Calculated properties

At the HSE06 level, Te substituting for Se (next to 3 Cd and 1 Hg) in Cd2Hg2SSe3 (space group R3m) (1 in 12) (remark: doubtful: it includes the strain energy of another functional's geometry) shows a substitution energy of 0.4 eV.
At the HSE06 level, sodium substituting for calcium (NaCa) in Ca2PtAu (space group Fm-3m, cubic) (1/16 substitution) (remark: doubtful: it includes the strain energy of another functional's geometry) shows a substitution energy of 1.0 eV.
At the r²SCAN level, germanium substituting for aluminum (GeAl) in Zr5Al3N (space group P6_3/mcm, hexagonal) (1/12 substitution) shows a substitution energy of -1.2 eV.
According to PBEsol, germanium substituting for arsenic (GeAs) (site 1 of 2) in In2Al2PAs3 (space group Amm2, orthorhombic) (1/12 substitution) has a substitution energy of 1.5 eV.
According to LDA, bismuth substituting for germanium (BiGe) (site 2 of 9) in Sn2Ge9Si5 (space group Cm, monoclinic) (1/27 substitution) has a substitution energy of 1.5 eV.
According to PBEsol, cobalt substituting for platinum (Co_Pt) in A15 V3Pt (space group Pm-3n, cubic) (1/8 substitution) has a substitution energy of 1.0 eV.
At the r2SCAN+SOC level, lithium substituting for palladium (LiPd) in PdTl2 (space group I4/mcm, tetragonal) (1/8 substitution) shows a substitution energy of -0.1 eV.
At the optPBE-vdW level, tantalum substituting for titanium (TaTi) in A15 Ti3Pt (1/24 substitution) (remark: doubtful: it includes the strain energy of another functional's geometry) shows a substitution energy of 0.2 eV.
According to r²SCAN, sulfur substituting for oxygen (S_O) (next to 2 Nb and 1 V) in VNbO4 (space group P2/c, monoclinic) (1/16 substitution) has a substitution energy of 4.1 eV.
At the r²SCAN level, Cu substituting for Ni in Pt2NiZn (space group P4/mmm) (1 in 8) (remark: doubtful: the cells may be in different spin or electronic states, so their differences needn't come from the stated change) shows a substitution energy of -1.0 eV.
According to r2SCAN+D3(BJ)-ATM, C substituting for Ge in ilmenite-type MgGeO3 (space group R-3) (1 in 8) has a substitution energy of 3.7 eV.
At the LDA level, germanium substituting for carbon (GeC) (next to 2 Mo, 1 Ti and 3 Zr) in Zr2TiMoC4 (space group P-1, triclinic) (1/16 substitution) (remark: doubtful: it includes the strain energy of another functional's geometry) shows a substitution energy of 2.4 eV.
According to SevenNet-0 (machine-learned potential), nitrogen substituting for oxygen (NO) (site 1 of 2) in Na5NpO6 (space group C2/m, monoclinic) (1/18 substitution) has a substitution energy of 4.7 eV.
According to r2SCAN+rVV10, B substituting for Zn in LiNbO3-type ZnSnO3 (1 in 8) has a substitution energy of 0.5 eV.
At the r2SCAN+SOC level, Lu substituting for Sr in antiperovskite Sr3SnO (space group Pm-3m) (1 in 24) (remark: doubtful: it includes the strain energy of another functional's geometry) shows a substitution energy of 0.7 eV.
According to r²SCAN, Li substituting for Mg in MgZn3Si2O8 (space group Imm2) (1 in 4) has a substitution energy of 2.8 eV.
At the SOGGA11 level, Ag substituting for Au in CoAuSn6 (space group R-3) (1 in 4) (remark: doubtful: it includes the strain energy of another functional's geometry) shows a substitution energy of 0.5 eV.
At the PBEsol level, cadmium substituting for hafnium (CdHf) (14-fold site) in Hf3AlN (space group Cmcm, orthorhombic) (1/18 substitution) shows a substitution energy of 2.6 eV.
According to MACE-MPA-0 (machine-learned potential), sodium substituting for calcium (NaCa) in CaScSe2 (space group P4/mmm, tetragonal) (1/8 substitution) has a substitution energy of 0.9 eV.
At the PBEsol level, cadmium substituting for silver (CdAg) (8-fold site) in weberite-type Ag2ZnAlF7 (1/8 substitution) shows a substitution energy of -0.8 eV.
According to PBEsol, copper substituting for cobalt (CuCo) in inverse Heusler Mn2CoGe (space group F-43m, cubic) (1/8 substitution) (remark: doubtful) has a substitution energy of 1.1 eV.
According to SevenNet-0 (machine-learned potential), nickel substituting for cobalt (NiCo) (13-fold site) in Ti3Co2 (space group P4/mmm, tetragonal) (1/16 substitution) has a substitution energy of 0.1 eV.
At the r2SCAN+rVV10 level, cobalt substituting for nickel (CoNi) (next to 3 Ge, 3 Ni, 1 Pt and 3 Si) in Pt3Ni5Ge3Si5 (space group Cm, monoclinic) (1/10 substitution) (remark: doubtful: it includes the strain energy of another functional's geometry) shows a substitution energy of 0.0 eV.
According to MACE-MPA-0 (machine-learned potential), niobium substituting for copper (NbCu) in 2H-ScCuO2 (space group P6_3/mmc, hexagonal) (1/8 substitution) has a substitution energy of 1.1 eV.
According to r2SCAN+rVV10, niobium substituting for tin (NbSn) (site 2 of 3) in HfSn3S8 (space group Pm, monoclinic) (1/6 substitution) has a substitution energy of -2.0 eV.
At the LDA level, indium substituting for cadmium (InCd) in Ba2CdSe3 (space group Pnma, orthorhombic) (1/8 substitution) (remark: doubtful: it includes the strain energy of another functional's geometry) shows a substitution energy of 0.7 eV.
At the PBEsol+D3(BJ) level, tellurium substituting for sulfur (TeS) (2-fold site) in CuPS3 (space group P4_2/mnm, tetragonal) (1/24 substitution) (remark: doubtful: it includes the strain energy of another functional's geometry) shows a substitution energy of 1.2 eV.
At the HSE06 level, niobium substituting for lanthanum (NbLa) in delafossite LaCuO2 (space group R-3m, rhombohedral) (1/8 substitution) (remark: doubtful: it includes the strain energy of another functional's geometry) shows a substitution energy of 5.0 eV.
At the PBEsol level, tungsten substituting for chromium (WCr) in CrRu3 (space group P-6m2, hexagonal) (1/9 substitution) shows a substitution energy of 0.0 eV.
At the r²SCAN level, rhodium substituting for iridium (RhIr) (site 2 of 3) in W2Ir5Pt (space group Amm2, orthorhombic) (1/20 substitution) shows a substitution energy of 0.0 eV.
According to PBEsol, tin substituting for magnesium (SnMg) (12-fold site) in magnesium heptaboride (MgB7) (space group C2/m, monoclinic) (1/8 substitution) has a substitution energy of 5.2 eV.
At the r²SCAN level, sodium substituting for gallium (NaGa) in wolframite-type gallium tantalate (space group P2/c, monoclinic) (1/4 substitution) (remark: doubtful) shows a substitution energy of 5.2 eV.